Computed values

Within r²SCAN+rVV10, La-doped m-HfO2 (P21/c), 18.8 cat% La, with 4.69% compensating O vacancies (stress-free, one quasi-random Hf26La6O61 cell) is found to have a mean BEC of La of 4.27 e, a mean BEC of Hf of 5.02 e and a mean BEC of O of -2.56 e.